We ran ωB97M-V//ωB97X-D3(BJ) on gaseous AlCl2(OSiH3) (name: dichloro(siloxo)aluminium) and found that its weight of Al-centered 3s orbitals in the relaxed anion's excess-electron orbital is 36 %, its weight of Al-centered 3p orbitals in the relaxed anion's excess-electron orbital is 32 %, its weight of Cl-centered 3p orbitals in the relaxed anion's excess-electron orbital is 17 %, its added-electron orbital character not attributable to occupied free-atom shells (geometry-optimized anion) is 8 % and its RMS radius of the excess-electron orbital in the relaxed anion is 2.0 Å.
When gaseous Al(NEt2)2 (name: bis(diethylamido)aluminium) is calculated with ωB97M-V//ωB97X-D3(BJ), the weight of Al-centered 3s orbitals in the relaxed anion's excess-electron orbital is 41 %, the weight of Al-centered 3p orbitals in the relaxed anion's excess-electron orbital is 34 %, the weight of N-centered 2p orbitals in the relaxed anion's excess-electron orbital is 10 %, the added-electron orbital character not attributable to occupied free-atom shells (geometry-optimized anion) is 5 % and the RMS radius of the excess-electron orbital in the relaxed anion is 2.1 Å.
When gaseous AlClI (name: chloroiodoaluminium) is calculated with ωB97M-V//ωB97X-D3(BJ), the weight of Al-centered 3s orbitals in the relaxed anion's excess-electron orbital is 46 %, the weight of I-centered 5p orbitals in the relaxed anion's excess-electron orbital is 22 %, the weight of Al-centered 3p orbitals in the relaxed anion's excess-electron orbital is 17 %, the weight of Cl-centered 3p orbitals in the relaxed anion's excess-electron orbital is 10 %, the added-electron orbital character not attributable to occupied free-atom shells (geometry-optimized anion) is 4 % and the RMS radius of the excess-electron orbital in the relaxed anion is 2.3 Å.
We ran ωB97M-V//ωB97X-D3(BJ) on gaseous AlF2(NH2) (name: amidodifluoroaluminium) and found that its weight of Al-centered 3s orbitals in the relaxed anion's excess-electron orbital is 36 %, its weight of Al-centered 3p orbitals in the relaxed anion's excess-electron orbital is 27 %, its weight of N-centered 2p orbitals in the relaxed anion's excess-electron orbital is 9 %, its weight of F-centered 2p orbitals in the relaxed anion's excess-electron orbital is 6 %, its added-electron orbital character not attributable to occupied free-atom shells (geometry-optimized anion) is 18 % and its RMS radius of the excess-electron orbital in the relaxed anion is 2.3 Å.
When gaseous AlPhCl (name: chloro(phenyl)aluminium) is calculated with ωB97M-V//ωB97X-D3(BJ), the weight of Al-centered 3s orbitals in the relaxed anion's excess-electron orbital is 41 %, the weight of Al-centered 3p orbitals in the relaxed anion's excess-electron orbital is 31 %, the weight of C-centered 2p orbitals in the relaxed anion's excess-electron orbital is 10 %, the weight of Cl-centered 3p orbitals in the relaxed anion's excess-electron orbital is 7 %, the added-electron orbital character not attributable to occupied free-atom shells (geometry-optimized anion) is 6 % and the RMS radius of the excess-electron orbital in the relaxed anion is 2.0 Å.
We ran ωB97M-V//ωB97X-D3(BJ) on gaseous AlCl2(NC4H8) (name: dichloro(pyrrolidino)aluminium) and found that its weight of Al-centered 3s orbitals in the relaxed anion's excess-electron orbital is 33 %, its weight of Al-centered 3p orbitals in the relaxed anion's excess-electron orbital is 31 %, its weight of Cl-centered 3p orbitals in the relaxed anion's excess-electron orbital is 14 %, its weight of N-centered 2p orbitals in the relaxed anion's excess-electron orbital is 8 %, its added-electron orbital character not attributable to occupied free-atom shells (geometry-optimized anion) is 9 % and its RMS radius of the excess-electron orbital in the relaxed anion is 2.2 Å.
When gaseous AlMe(OSiMe3) (name: methyl(trimethylsiloxo)aluminium) is calculated with ωB97M-V//ωB97X-D3(BJ), the weight of Al-centered 3s orbitals in the relaxed anion's excess-electron orbital is 38 %, the weight of Al-centered 3p orbitals in the relaxed anion's excess-electron orbital is 33 %, the weight of C-centered 2p orbitals in the relaxed anion's excess-electron orbital is 11 %, the added-electron orbital character not attributable to occupied free-atom shells (geometry-optimized anion) is 6 % and the RMS radius of the excess-electron orbital in the relaxed anion is 2.1 Å.
We ran ωB97M-V//ωB97X-D3(BJ) on gaseous AlMeI (name: iodo(methyl)aluminium) and found that its weight of Al-centered 3s orbitals in the relaxed anion's excess-electron orbital is 39 %, its weight of Al-centered 3p orbitals in the relaxed anion's excess-electron orbital is 27 %, its weight of C-centered 2p orbitals in the relaxed anion's excess-electron orbital is 11 %, its weight of I-centered 5p orbitals in the relaxed anion's excess-electron orbital is 11 %, its added-electron orbital character not attributable to occupied free-atom shells (geometry-optimized anion) is 6 % and its RMS radius of the excess-electron orbital in the relaxed anion is 2.2 Å.
We ran ωB97M-V//ωB97X-D3(BJ) on gaseous AlMe(OH) (name: hydroxo(methyl)aluminium) and found that its weight of Al-centered 3s orbitals in the relaxed anion's excess-electron orbital is 38 %, its weight of Al-centered 3p orbitals in the relaxed anion's excess-electron orbital is 29 %, its weight of C-centered 2p orbitals in the relaxed anion's excess-electron orbital is 9 %, its weight of O-centered 2p orbitals in the relaxed anion's excess-electron orbital is 6 %, its added-electron orbital character not attributable to occupied free-atom shells (geometry-optimized anion) is 11 % and its RMS radius of the excess-electron orbital in the relaxed anion is 2.2 Å.